First-principles data

| Formula | Symmetry | Method | Result |
|---|---|---|---|
| Hf2ZrNi4Ge4 | Immm | r²SCAN | Ge 4s electron count per atom (filled states) 1.3; occupied Ge 4s band center relative to the Fermi level -9.82 eV; Ge 4p electron count per atom (filled states) 3.1; occupied Ge 4p band center relative to the Fermi level -3.99 eV |
| V2O3F | Cmcm | r²SCAN+U | V 3d electron count per atom (filled states) 3.0; barycentre of the filled part of the V 3d band referenced to the valence band edge Ev -2.91 eV; O 2p electron count per atom (filled states) 4.9; barycentre of the filled part of the O 2p band referenced to the valence band edge Ev -4.11 eV; F 2p electron count per atom (filled states) 5.6; barycentre of the filled part of the F 2p band referenced to the valence band edge Ev -5.64 eV |
| cobalt nickel copper nitride (Co2NiCuN) | P4/mmm | r²SCAN | Co 3d electron count per atom (filled states) 7.7; occupied Co 3d band center relative to the Fermi level -2.68 eV; Ni 3d electron count per atom (filled states) 8.8; occupied Ni 3d band center relative to the Fermi level -2.17 eV; Cu 3d electron count per atom (filled states) 9.8; occupied Cu 3d band center relative to the Fermi level -2.69 eV |
| lanthanum palladium platinum germanide (La3Pd2Pt2Ge4) | Immm | r²SCAN | Pt 5d electron count per atom (filled states) 9.0; occupied Pt 5d band center relative to the Fermi level -3.79 eV; Ge 4s electron count per atom (filled states) 1.4; occupied Ge 4s band center relative to the Fermi level -8.89 eV; Ge 4p electron count per atom (filled states) 2.9; occupied Ge 4p band center relative to the Fermi level -2.98 eV |
| calcium aluminum nitride (Ca3Al2N4) | C2/m | r²SCAN | Al 3p electron count per atom (filled states) 0.9; barycentre of the filled part of the Al 3p band referenced to the valence band edge Ev -3.14 eV; N 2p electron count per atom (filled states) 4.7; barycentre of the filled part of the N 2p band referenced to the valence band edge Ev -2.04 eV |
| Cd2Si(P2O7)2 | C2/c | r²SCAN | Cd 4d electron count per atom (filled states) 10; barycentre of the filled part of the Cd 4d band referenced to the valence band edge Ev -5.46 eV; Si 3p electron count per atom (filled states) 0.9; barycentre of the filled part of the Si 3p band referenced to the valence band edge Ev -6.62 eV; P 3p electron count per atom (filled states) 1.1; barycentre of the filled part of the P 3p band referenced to the valence band edge Ev -5.57 eV |
| barium arsenide (Ba4As3) | I-43d | r²SCAN+rVV10 | Ba 5p electron count per atom (filled states) 6.0; occupied Ba 5p band center relative to the Fermi level -12.87 eV; As 4s electron count per atom (filled states) 1.8; occupied As 4s band center relative to the Fermi level -8.77 eV; As 4p electron count per atom (filled states) 4.8; occupied As 4p band center relative to the Fermi level -0.74 eV |
| CsRbGeSe2S | C2/m | r²SCAN+rVV10 | Cs 5p electron count per atom (filled states) 6.0; barycentre of the filled part of the Cs 5p band referenced to the valence band edge Ev -7.66 eV; Rb 4p electron count per atom (filled states) 6.0; barycentre of the filled part of the Rb 4p band referenced to the valence band edge Ev -10.16 eV; Ge 4s electron count per atom (filled states) 1.2; barycentre of the filled part of the Ge 4s band referenced to the valence band edge Ev -9.25 eV |
| La6Au2O | P21/c | r²SCAN | La 5d electron count per atom (filled states) 2.1; occupied La 5d band center relative to the Fermi level -1.51 eV; La 4f electron count per atom (filled states) 0.1; occupied La 4f band center relative to the Fermi level -1.85 eV; Au 5d electron count per atom (filled states) 9.4; occupied Au 5d band center relative to the Fermi level -5.13 eV |
| trirutile Fe2TeO6 | - | r²SCAN+U | O 2p electron count per atom (filled states) 5.1; barycentre of the filled part of the O 2p band referenced to the valence band edge Ev -2.87 eV |
| Ti2IrPdCu2Ga2 | P-4m2 | r²SCAN | Cu 3d electron count per atom (filled states) 9.7; occupied Cu 3d band center relative to the Fermi level -3.42 eV; Ga 4s electron count per atom (filled states) 1.2; occupied Ga 4s band center relative to the Fermi level -7.52 eV; Ga 4p electron count per atom (filled states) 2.7; occupied Ga 4p band center relative to the Fermi level -3.64 eV |
| YMgZnGa | F-43m | r²SCAN | Y 4d electron count per atom (filled states) 2.7; occupied Y 4d band center relative to the Fermi level -2.66 eV; Zn 3d electron count per atom (filled states) 10; occupied Zn 3d band center relative to the Fermi level -7.83 eV; Ga 4s electron count per atom (filled states) 1.4; occupied Ga 4s band center relative to the Fermi level -6.81 eV |
| C9H12BrNO3S | P-1 | r²SCAN+rVV10 | C 2p electron count per atom (filled states) 2.8; barycentre of the filled part of the C 2p band referenced to the valence band edge Ev -4.71 eV; H 1s electron count per atom (filled states) 0.7; barycentre of the filled part of the H 1s band referenced to the valence band edge Ev -5.34 eV; O 2p electron count per atom (filled states) 4.7; barycentre of the filled part of the O 2p band referenced to the valence band edge Ev -3.14 eV |
| Rb3Mn2Cl9 | C2/c | r²SCAN+U+rVV10 | Rb 4p electron count per atom (filled states) 6.0; barycentre of the filled part of the Rb 4p band referenced to the valence band edge Ev -9.08 eV; Mn 3d electron count per atom (filled states) 5.1; barycentre of the filled part of the Mn 3d band referenced to the valence band edge Ev -3.72 eV; Cl 3p electron count per atom (filled states) 5.6; barycentre of the filled part of the Cl 3p band referenced to the valence band edge Ev -2.02 eV |
| PbPtBr6 | C2/c | r²SCAN+rVV10 | Pb 6s electron count per atom (filled states) 2.0; barycentre of the filled part of the Pb 6s band referenced to the valence band edge Ev -6.56 eV; Pb 6p electron count per atom (filled states) 1.3; Pt 5d electron count per atom (filled states) 8.3; barycentre of the filled part of the Pt 5d band referenced to the valence band edge Ev -3.37 eV; Br 4p electron count per atom (filled states) 5.3 |
| strontium lanthanum arsenide (SrLa4As5) | Immm | r²SCAN+rVV10 | La 5d electron count per atom (filled states) 1.9; La 4f electron count per atom (filled states) 0.2; occupied La 4f band center relative to the Fermi level -0.72 eV; As 4s electron count per atom (filled states) 1.6; occupied As 4s band center relative to the Fermi level -9.12 eV; As 4p electron count per atom (filled states) 4.0 |